DFT results

Y₃Ge₂ [P4/mbm, #127] by DFT-HSE06 -> DOS within ~0.2 eV of EF 0.679 states/eV per atom
VO2 [P-1], (010) surface, 15.0 Å film by DFT-r2SCAN -> DOS within ~0.2 eV of EF 0.205 states/eV per atom, degree of spin polarisation around EF 100 %, largest local magnetic moment (spin contribution) 1.486 μB
ordered Rb₀.₅K₀.₅N₂ [C2/m, #12] by DFT-HSE06 -> DOS within ~0.2 eV of EF 0.462 states/eV per atom
Mg2Pd2In3 [C2/m] by MS1 -> DOS within ~0.2 eV of EF 0.270 states/eV per atom
Cu8Si [I4/mmm], (100) surface, 11.3 Å film by HSE12 -> DOS within ~0.2 eV of EF 0.231 states/eV per atom
ScZr₂In₃(100) surface [Cmmm, #65], film 8.8 angstroms in thickness by DFT-PBEsol -> DOS within ~0.2 eV of EF 0.918 states/eV per atom
Mn₂FeCo(112̄0) surface [R3m, #160], film 4.9 angstroms in thickness by DFT-r2SCAN -> DOS within ~0.2 eV of EF 0.621 states/eV per atom, degree of spin polarisation around EF -43.12 %, largest local magnetic moment (spin contribution) 4.165 μB
PdAu₂Sn₂Sb₂(110) surface [C2/m, #12], film 7.9 angstroms in thickness by DFT-r2SCAN -> DOS within ~0.2 eV of EF 0.323 states/eV per atom
NiAu₄Ag(110) surface [P4/mmm, #123], film 8.1 angstroms in thickness by DFT-r2SCAN -> DOS within ~0.2 eV of EF 0.681 states/eV per atom
potassium hexachlorotechnetate(IV) (K₂TcCl₆), film, in (111) orientation,, ≈11-Å-thick layer by DFT-HSE06 -> DOS within ~0.2 eV of EF 0.703 states/eV per atom
Sr₂Pt₃Zn₆, film, in (101̄0) orientation,, ~13 Å thick, indexed on the ordered crystal's axes by DFT-PBEsol -> DOS within ~0.2 eV of EF 0.417 states/eV per atom
MnVSb₂O₈(100) surface [Cmmm, #65], film 9.7 angstroms in thickness by r2SCAN+rVV10 -> DOS within ~0.2 eV of EF 0.220 states/eV per atom, degree of spin polarisation around EF 95.39 %, largest local magnetic moment (spin contribution) 3.181 μB